triclinic Li₂Si₃GeAs₆ [No. 1]
functional: DFT-LDA
remark: doubtful: it includes the strain energy of another functional's geometry
energy of formation: -0.16 eV/atom

Ba2CuSi2O7 [P-421m], Bi substituting for Si, 1 in 8
functional: EV93
net spin moment of the cell: 4.996 μB
largest spin moment on one atom: 0.661 μB

monoclinic AuInBi [No. 12]
functional: HSE06 hybrid DFT
density of states within about 0.4 eV of the Fermi level: 0.306 states/eV per atom

Ta5Pt [Cmmm], (010) surface, 13.5 Å film
functional: r2SCAN meta-GGA
mean distance to the nearest neighbour: 2.763 Å
distance between the film's outermost nuclei: 11.17 Å
shortest distance between two atoms: 2.735 Å